| Formula | Space group | System | Functional | Remark | Result |
|---|---|---|---|---|---|
| amorphous InGaZnO4 | - | O atom (neighbours Zn at 1.85 Å (which has 3 O), Ga at 1.92 Å (4 O), Zn at 2.14 Å (4 O), In at 2.41 Å (6 O); 1.92 Å from the defect) at an O vacancy (charge +2; the missing O was bonded to 1 Ga and 2 Zn; nearest metals Zn at 2.0 Å, Zn at 2.0 Å, Ga at 2.6 Å, Ga at 2.9 Å and In at 3.7 Å), 1 eV broadening, energy scale calibrated to ZnO's measured peak | r2SCAN with half a core hole | not checked against measurements; a learned potential made the glass; includes a lasting rearrangement of the glass | cross section at the 1st of 3 maxima in the O K-edge NEXAFS spectrum 1.33 Mb; O K-edge XAS intensity at the top of peak 2 of 3 (as a cross section) 0.87 Mb; O K-edge absorption cross section at the 3rd of 3 peaks 0.78 Mb |
| Cu (111), bare | - | reaction HfCp(NMe2)3 → C11H22HfN3* + H* (by C-H scission; HfCp(NMe2)3 = (cyclopentadienyl)tris(dimethylamido)hafnium) at a full inhibitor layer of methanethiol (bound by MeSH → CH3S* + ½ H2; 6.1 per nm²), less one molecule per cell,, in-plane cell area 1.48 nm² | r2SCAN+rVV10 | not checked against measurements; an unconfirmed saddle; the inhibitors move aside, over an unknown barrier | apparent activation energy relative to the separated reactants 0.04 eV; energy barrier with respect to the adsorbed state 0.92 eV; change in transition-state energy on inhibition, inhibited minus uninhibited, most favourable site on each surface 0.68 eV |
| O₂ adsorption on Ge(100)-2×1 with a single Cl on each atom of every dimer | - | coverage 0.78 per nm², reacted: 2 of its O on 1 Ge, inserted into a surface bond, and in the surface 1 Ge-Ge bond opened | ωB97M-V//r2SCAN+rVV10 | not checked against measurements; other products may be lower | adsorption energy of the reacted state relative to the gas-phase molecule (negative if exothermic) -1.42 eV |
| the sublimation 1/2 In2(C2H6NO)2(Me)4(s) → InC4H12NO(g) (C2H6NO has SMILES CN(C)[O-]) | - | molecular crystal, space group P21/c, 2 formula units per primitive cell, hypothetical packing copied from the Ga analogue | PBE0-D4//rev-vdW-DF2 | the same calculation in rev-vdW-DF2 missed its lab check on differences between like compounds; the real compound may be bridged, and far less volatile | energy of sublimation in the static-lattice approximation 128.7 kJ mol⁻¹; molar sublimation enthalpy Δ_subH_m(298 K) 122.2 kJ mol⁻¹ |
| surface reaction CH₃CHCH₂_ads → CH₂CHCH₂_ads + H_ads on Rh(111) with 9.9 × 10¹⁴ cm⁻² of preadsorbed CO | - | slab cell with a surface area of 1.01 nm² | harmonic transition-state theory on rev-vdW-DF2 | this method missed its lab check on clean surfaces' barriers; any barrier to entering the layer is left out | log10 of the reactive sticking probability at 300 °C, assuming no blocking by the layer -4.1 |
| gaseous SiHI2 | - | name: diiodosilyl radical | ωB97X-D3(BJ) | - | harmonic wavenumber of normal mode 1 of 6 in order of increasing frequency 83 cm^-1; harmonic wavenumber of normal mode 2 of 6 in order of increasing frequency 346 cm^-1; harmonic wavenumber of normal mode 3 of 6 in order of increasing frequency 428 cm^-1; harmonic wavenumber of normal mode 4 of 6 in order of increasing frequency 578 cm^-1; harmonic wavenumber of normal mode 5 of 6 in order of increasing frequency 717 cm^-1; harmonic wavenumber of normal mode 6 of 6 in order of increasing frequency 2213 cm^-1 |
| intermediate formed during F⁻-induced Zr–O scission of the ZrO₂ model cluster Zr(OH)₃-OZr(OH)₃ in water | - | 3 further explicit waters, etchant at 1 mol/L, a path on which the metal first binds the new group; at this point: with the bond whole and a new group other than water on the metal | B3LYP-D4/C-PCM | - | Zr–O_LG distance (LG: leaving group) 2.190 Å; Zr-F bond length (entering group) 2.066 Å; angle of the new bond relative to the bond to the leaving group 84 deg |
| clean TiN(100) | - | O atom (bonded to C, and to Ti of the surface) of intact adsorbed acetone, coverage = 0.86/nm2 | r2SCAN+rVV10 | - | bond distance R(O–C) 1.45 Å; interatomic distance of the O-Ti bond (adsorbate to substrate) 1.83 Å; z − z(top heavy atom of the adsorbate-free surface) 1.9 Å |
| the gas-phase reaction HfCl3(O2CH) → HfHCl3 + CO2 | - | - | r2SCAN-D4//PBE0-D3(BJ) | not checked against measurements; the saddle lies below the separated products | ΔH‡_298K for a single step 166.0 kJ mol⁻¹ |
| fluorine-covered α-cristobalite SiO₂(101) at 4.9 F atoms/nm² | - | etch step (*O)3SiF + Cl(g) → (*O)2SiClF + *O• (Cl• breaking the Si-O back bond, from the Si side), A_cell = 1.63 nm² | r2SCAN+rVV10 | - | ZPE correction to Ea (adsorbed state → TS) -0.05 eV |
| O vacancy in amorphous In–Ga–Zn–O with a cation ratio In:Ga:Zn of 5:1:3 | - | sample average | HSE06 (relaxed in HSE06) | a learned potential made the glass; not checked against measurements | percolation barrier for migration, referenced to the deepest site, charge +2 1.43 eV |
| borophosphosilicate glass (Si₂₈B₆P₄O₇₅, B:P:Si = 3:2:14) | - | one Kr atom, static geometry at the minimum-energy site of one simulation cell, centre 2.98 Å from the closest atom of the guest-free glass, closest contact Kr···O = 3.12 Å | r2SCAN+rVV10 | the glass is a bond-switching model | ω_harm of the guest (highest mode, fixed host) 80 cm^-1; harmonic wavenumber ν̃ of the 2nd highest guest mode in a rigid glass matrix 50 cm^-1; 3rd highest harmonic eigenfrequency of the guest with the glass immobilised 30 cm^-1 |
| hydroxylated m-HfO₂(1̄11) (2.3 terminal OH/nm², 2.3 bridging OH/nm²) | - | reaction OH* + aniline → NHPh* + H2O, in-plane cell area 1.31 nm² | r2SCAN+rVV10 | an unconfirmed saddle | q_Bader of the reacting O atom at the transition state -1.25 e; q_Bader of the reacting N atom at the transition state -1.28 e; q_Bader of the reacting H atom at the transition state 0.63 e |
| surface reaction SiH₄* + I* → SiH₃* + HI* on the Si-terminated Mo₃Si(110) surface | - | - | harmonic transition-state theory on rev-vdW-DF2 | this method missed its lab check on barriers | log10(kf/s⁻¹) at 200 °C, per site at unit coverages -3.1; log10(kf/s⁻¹) at 300 °C, per site at unit coverages 0.0; log10(kf/s⁻¹) at 400 °C, per site at unit coverages 2.1; log10 of the backward rate constant in site⁻¹ s⁻¹ at 300 °C and unit coverages 8.4 |
| Al(N(CH₃)₂)2(CH3COCHCOCH3) surface species on the Al/Sc-terminated (111) facet of Al₃Sc | - | acac: acetylacetonate | rev-vdW-DF2 | this method missed its lab check on binding energies | harmonic free energy of adsorption at 10 Pa and 200 °C -0.43 eV; harmonic free energy of adsorption at 10 Pa and 300 °C -0.09 eV; harmonic free energy of adsorption at 10 Pa and 400 °C 0.25 eV |
| gaseous SeOF4 | - | name: tetrafluorooxoselenium | ωB97X-D3(BJ) | - | Se partial atomic charge (Hirshfeld) 0.78 e; O partial atomic charge (Hirshfeld) -0.29 e; lowest F Hirshfeld atomic charge -0.15 e; highest net charge on an individual fluorine atom from Hirshfeld population analysis -0.10 e |
| gas-phase dissociative electron attachment e⁻ + PhSH → C6H5S (SMILES [S]c1ccccc1) + H⁻ | - | parent molecule: benzenethiol | ωB97M-V//ωB97X-D3(BJ) | not checked against measurements | thermodynamic threshold energy at 0 K 2.62 eV |
| Ge dangling bond back-bonded to two Ge and one O near the HfO₂/Ge(001) interface | - | 0.4 Å into the Ge from interface 2, the lower (001) face of Ge against HfO2, total charge +1, reaction: Ge-H + H on an anion → bare Ge + H2 | HISS | one path at one site in one model; the bonds that change differ from those named; may include a change elsewhere in the stack; not checked against measurements | energy barrier from the initial state to the transition state 2.62 eV |
| gas-phase reaction CH3Cl → CH3 + Cl | - | - | a collision-limit estimate on ωB97M(2)//PBE0-D3(BJ) with Lindemann falloff | not checked against measurements | upper bound on the rate constant as log10(k/s⁻¹), 300 °C, 100 Pa N₂ -19.0 |
| Ba-Ir-In compound BaIrIn₂ | Cmcm | r2SCAN-relaxed structure, a < c < b | DFT-PBEsol | - | product of bulk resistivity and electron mean free path for current along a, with constant mean free path 16.1 ×10⁻¹⁶ Ω m²; ρλ along the b axis at constant λ 31.2 ×10⁻¹⁶ Ω m²; ρλ along the c axis at constant λ 18.4 ×10⁻¹⁶ Ω m²; constant-mean-free-path ρλ (harmonic mean over the three principal axes) 20.2 ×10⁻¹⁶ Ω m² |
| pyridine adsorbed on 4H-SiC(0001), with one OH on each top Si atom | - | molecular adsorbate, areal density 1.02 nm⁻² | r2SCAN+rVV10 | not checked against measurements; an idealized termination | adsorption energy, negative when adsorption is favourable -0.50 eV |
| O interstitial in an amorphous In-Ga mixed oxide (In:Ga = 1:5 by moles of metal) | - | site relaxing to a peroxide at q = 0, d(O–Ga) = 1.89 Å and d(O–In) = 2.19 Å on the first O, d(O–Ga) = 1.92, 1.99 Å on the second | HISS | a learned potential made the glass; not checked against measurements, and a related check on crystals missed; one site in one model | E_CBM - E(0/2−) 1.75 eV; E(0/2−) - E_VBM 2.42 eV |
| fully strained (unrelaxed in-plane) epitaxial Mo layer on Al(110) | - | - | RPBE | the same calculation in r2SCAN+rVV10 missed its lab check on wetting | ΔEf (ML 1) per atom vs. unstrained bulk metal, negative for wetting 1.15 eV; formation energy per atom of monolayer 2 relative to the unstrained bulk metal 0.13 eV; formation energy per atom of monolayer 3 relative to the unstrained bulk metal 0.14 eV; surface energy change Δγ at 1 ML, with the film metal referenced to its bulk 1.57 J/m^2; energy released per atom on forming the first monolayer from free gas-phase atoms (positive if exothermic) 4.50 eV; ΔE_bury per atom (first ML beneath one substrate layer) -1.37 eV |
| alpha-aluminum oxide | - | scandium incorporated on the aluminum sublattice (Sc_Al), defect conc. 1E20/cm³, charge 0 | r2SCAN + T-matrix and Boltzmann transport | this method missed its lab check | 300 K lattice thermal conductivity k⊥c 34.4 W m⁻¹ K⁻¹; c-axis lattice thermal conductivity κL at 300 K 34.8 W m⁻¹ K⁻¹ |